PBEsol ΔSCF on r2SCAN geometries run on TaN(001)/a-SiO2/TaN(001) MIM structure with 4.0 added oxygen atoms per nm², added O atom (bonded to 4 Ta at 2.04 to 2.10 Å; 3.3 Å into the electrode from the electrode's outer plane) at interstitial O (3.3 Å into the electrode from the electrode's outer plane) in a stack (remark: atoms' shifts narrowly missed their lab check; one small model of the interface; includes a wider rearrangement of the stack) finished: O 1s XPS peak position in binding energy (E_F = 0, calibrated to one measured peak) = 531.47 eV
r2SCAN ΔSCF on r2SCAN+rVV10 geometries run on amorphous HfO2 with 6.7 OH per nm², surface O atom (bonded to H and Hf, and to Ti of the adsorbate; 2.0 Å below the adsorbate-free surface's top heavy atom; one of 2 alike) beside intact adsorbed TiF4, coverage 0.84 per nm² (remark: its lab check passed, but had no case like this; one small patch, and a learned potential made the glass; partly dissociated, with a bond stretched by over 18%; a bond of the surface opens) finished: O 1s core-level binding energy (CLBE, from the surface's pre-adsorption vacuum level, aligned to one measured peak) = 536.11 eV, O 1s CLS relative to the substrate component = 1.76 eV, initial-state component of the O 1s binding energy shift with respect to the substrate line = 0.77 eV, core-hole screening contribution to the O 1s BE shift relative to the substrate signal = 0.99 eV
LAK ΔSCF on r2SCAN geometries run on monoclinic-phase HfO2(001) capacitor with TaC(001) electrodes, O atom (bonded to 2 Hf at 1.96 to 1.98 Å with an angle of 107°; 2.3 Å from the defect's centre; 3.4 Å into the monoclinic HfO2(001) from the electrode's outer plane) at an O vacancy (2.1 Å into the monoclinic HfO2(001) from the electrode's outer plane) in a stack (remark: atoms' shifts narrowly missed their lab check; one small model of the interface; the stack has a lower, rebuilt form; atoms move off their sites; the oxide's binding energies are probably too high) finished: O 1s XPS peak position in binding energy (E_F = 0, calibrated to one measured peak) = 530.80 eV
PBEsol ΔSCF on r2SCAN+rVV10 geometries run on a-Ta2O5 (4.7 OH/nm²), surface O atom (bonded to H and Ta, and to Al of the adsorbate; 0.8 Å below the adsorbate-free surface's top heavy atom; one of 2 alike) beside the adsorbed product of the step O-H* + AlCl3 → O-AlCl2* + HCl, coverage 0.79 per nm² (remark: its lab check passed, but had no case like this; one small patch, and a learned potential made the glass; the surface is metastable, as it has a lower form; the product may have lower forms) finished: O 1s core-level binding energy (CLBE, from the surface's pre-adsorption vacuum level, aligned to one measured peak) = 536.88 eV, O 1s CLS relative to the substrate component = 1.54 eV
PBEsol ΔSCF on r2SCAN+rVV10 geometries run on clean AlN(10-10) slab, O atom (bonded to C, and to Al of the surface; O-C 1.33 Å, O-surface Al 1.77 Å; one of 2 alike) of intact adsorbed W(CO)6, coverage 1.08 per nm² (remark: its lab check passed, but had no case like this; at best metastable, as a reacted form is lower; a bond of the surface opens) finished: O 1s core-level binding energy (CLBE, from the surface's pre-adsorption vacuum level, aligned to one measured peak) = 536.11 eV
PBEsol ΔSCF on r2SCAN+rVV10 geometries run on fluorinated wurtzite ZnO(10-10), with 11.9 F per nm², surface O atom (bonded to 3 Zn; 2.7 Å below the adsorbate-free surface's top heavy atom) beside intact adsorbed pyridine, coverage 0.75 per nm² (remark: its lab check passed, but had no case like this; the surface is metastable, as it has a lower form; a bond of the surface opens) finished: O 1s core-level binding energy (CLBE, from the surface's pre-adsorption vacuum level, aligned to one measured peak) = 536.59 eV, O 1s CLS relative to the substrate component = -0.60 eV
r2SCAN ΔSCF on r2SCAN+rVV10 geometries run on α-cristobalite SiO2(101) surface with 4.9 single silanol groups per nm², surface O atom (bonded to H and Si, and to Fe of the adsorbate; level with the adsorbate-free surface's top heavy atom) beside the adsorbed product of the step O-H* + Fe(iPr-amd)2 → O-Fe(iPr-amd)* + HiPr-amd (iPr-amd = N,N'-diisopropylacetamidinato), coverage 0.61 per nm² (remark: its lab check passed, but had no case like this; the product may have lower forms; less sure, as electrons probably drifted into a level that the hole pulls down) finished: O 1s core-level binding energy (CLBE, from the surface's pre-adsorption vacuum level, aligned to one measured peak) = 539.04 eV, O 1s CLS relative to the substrate component = 1.07 eV, core-hole screening contribution to the O 1s BE shift relative to the substrate signal = 0.13 eV
HSE06 ΔSCF on r2SCAN+rVV10 geometries run on GaN(10-10) surface with every topmost Ga capped by one OH and every topmost N by one H, surface O atom (bonded to Ga, and to Hf of the adsorbate; accepting an H bond from N; 0.1 Å below the adsorbate-free surface's top heavy atom) beside reacted Hf(NMe2)4 (split into C6H18HfN3 (on O) and C2H7N (with H from the slab, with no bond to the surface)), coverage 1.01 per nm² (remark: its lab check passed, but had no case like this; other products may be lower) finished: O 1s core-level binding energy (CLBE, from the surface's pre-adsorption vacuum level, aligned to one measured peak) = 534.13 eV
r2SCAN ΔSCF on r2SCAN+rVV10 geometries run on bare Mo(110), O atom (in C11H10Co2O5; bonded to C) of the adsorbed product of the step CCTBA → CO* + C11H10Co2O5* (CCTBA dissociates at its Co-C bond), coverage 0.89 per nm² (remark: its lab check passed, but had no case like this; the product may have lower forms; a charge-transfer final state, so the main line may lie higher) finished: O 1s core-level binding energy (CLBE, Fermi-level reference, aligned to one measured peak) = 532.73 eV
r2SCAN ΔSCF on r2SCAN+rVV10 geometries run on a-InGaZnO4 (6.9 OH/nm²), surface O atom (bonded to H and Ga, and to Mo of the adsorbate; donating an H bond to O; 1.4 Å below the adsorbate-free surface's top heavy atom) beside the adsorbed product of the step O-MoF5* + H2O → O-MoF4(OH)* + HF (earlier: MoF6 binds at O-H and loses F as HF), coverage 0.86 per nm² (remark: its lab check passed, but had no case like this; one small patch, and a learned potential made the glass; the surface is metastable, as it has a lower form; the product may have lower forms) finished: O 1s core-level binding energy (CLBE, from the surface's pre-adsorption vacuum level, aligned to one measured peak) = 536.80 eV, O 1s CLS relative to the substrate component = 2.25 eV, initial-state component of the O 1s binding energy shift with respect to the substrate line = 1.37 eV, core-hole screening contribution to the O 1s BE shift relative to the substrate signal = 0.88 eV
r2SCAN ΔSCF on r2SCAN+rVV10 geometries run on non-crystalline Si3N4 with 4.3 F and 4.3 NH terminations per nm², O atom (in O2; bonded to O, and to N of the surface) of reacted O2 (split into O (on N) and O (on Si)), coverage 0.86 per nm² (remark: its lab check passed, but had no case like this; one small patch, and a learned potential made the glass; the surface is metastable, as it has a lower form; other products may be lower; less sure, as electrons probably drifted into a level that the hole pulls down) finished: O 1s core-level binding energy (CLBE, from the surface's pre-adsorption vacuum level, aligned to one measured peak) = 538.69 eV
HSE06 ΔSCF on r2SCAN+rVV10 geometries run on (2×1)-reconstructed Si(100) surface with one Si–OH and one Si–H per dimer, all Si–OH on the same side of the row, O atom (in a molecule with no bond to the surface; bonded to C; accepting an H bond from O) of intact adsorbed CF3COOH, coverage 0.85 per nm² (remark: the surface is metastable, as it has a lower form; at best metastable, as a reacted form is lower; less sure, as electrons probably drifted into a level that the hole pulls down) finished: O 1s core-level binding energy (CLBE, from the surface's pre-adsorption vacuum level, aligned to one measured peak) = 537.42 eV